| compound | system | theory | remark | result |
|---|---|---|---|---|
| amorphous InGaZnO4 | Ga atom (bonded to 4 O; 3.56 Å from the defect) at interstitial H (charge -1; as H on metal; nearest metals Zn at 1.7 Å, Zn at 1.7 Å, In at 2.6 Å, Ga at 3.3 Å and Zn at 3.3 Å) | HSE06 on r²SCAN geometries | such values missed their lab check; a learned potential made the glass; usually not the lowest form at this charge | gallium-71 quadrupolar coupling C_Q 20.5 MHz |
| amorphous Ga2O3 | Ga atom (neighbours O at 1.84, 1.98, 1.98 and 2.01 Å; H at 1.60 Å; nearest metal Ga at 2.92 Å; 1.6 Å from the defect) at an O vacancy holding two H (charge 0; as two H on metals; the missing O was bonded to 3 Ga; nearest metals Ga at 1.6 Å, Ga at 1.8 Å, Ga at 2.7 Å, Ga at 2.8 Å and Ga at 3.4 Å) | HSE06 on r²SCAN geometries | such values missed their lab check; a learned potential made the glass | gallium-71 quadrupolar coupling C_Q 4.6 MHz; EFG asymmetry parameter η 0.79 |
| a-In–Ga–Zn–O with cation ratio In:Ga:Zn = 1:3:2 | Ga atom (bonded to 4 O; 2.98 Å from the defect) at interstitial H (charge -1; as H on metal; nearest metals Zn at 1.7 Å, Zn at 1.7 Å, Ga at 2.8 Å, Ga at 3.0 Å and Ga at 3.4 Å) | LAK on r²SCAN geometries | such values missed their lab check; a learned potential made the glass; usually not the lowest form at this charge; the sign means little, as η is near 1 | gallium-71 quadrupolar coupling C_Q 9.4 MHz |
| a-In–Ga–Zn–O with cation ratio In:Ga:Zn = 1:1:4 | Ga atom (bonded to 4 O; 3.91 Å from the defect) at an O vacancy (charge +2; the missing O was bonded to 1 In, 1 Ga and 1 Zn; nearest metals Ga at 1.9 Å, In at 2.1 Å, Zn at 2.3 Å, Zn at 3.2 Å and Zn at 3.3 Å) | LAK on r²SCAN geometries | such values missed their lab check; a learned potential made the glass; includes a lasting rearrangement of the glass | gallium-71 quadrupolar coupling C_Q -9.7 MHz |